Simulation summary

Q: What does r²SCAN give for Ga3Ni2Co (P4/mmm)?
A: The B0 is 184 GPa.

Q: What does r²SCAN give for TiPbTeO6 (P-6c2)?
A: The directionally averaged hole effective mass (harmonic mean) is 0.672 m0, the VRH shear modulus G is 39.59 GPa, the polycrystalline Young's modulus (Hill) is 105.7 GPa, the elastic constant C11 is 217.7 GPa and the elastic constant C12 is 127.6 GPa.

Q: What does r²SCAN give for Ag6Ti2HfMg3 (Cmmm) (cell parameters taken from Mg3HfTi2Pd6)?
A: The total magnetic moment per atom is 0.24 Bohr magnetons per atom.

Task: estimate the rev-vdW-DF2 result for PtZr2S2Se4 (P3m1) (remark: doubtful: it includes the strain energy of another functional's geometry).
Answer: ΔEf -1.14 eV per atom

Task: estimate the r2SCAN+rVV10 result for Pt6Ru2Cr (C2/m) (remark: not the ground state; doubtful: it includes the strain energy of another functional's geometry).
Answer: ΔEf -0.04 eV per atom

Q: What does HSE06 give for BaScRhO6 (P-31c) (-2% biaxial strain in the (0001) plane)?
A: The total magnetic moment per atom is 0.22 Bohr magnetons per atom.

Task: estimate the GW (G₀W₀@PBE) result for CaS2 (C2/c).
Answer: computed smallest direct gap 2.784 eV

Experimentally, NaN3 (R-3m) has a formation enthalpy of 22 kJ/mol (298 K).
Q: What does MACE-MPA-0 (machine-learned potential) give for beta-NaN3?
A: The ΔEf is -0.21 eV per atom.